First-principles data

- CrF$_{2}$ (chromium difluoride) (P2$_{1}$/c), (010)-oriented surface, film 4.6 angstroms in thickness: PBEsol+U (remark: doubtful: it includes the strain energy of another functional's geometry) surface formation energy 0.9 J/m2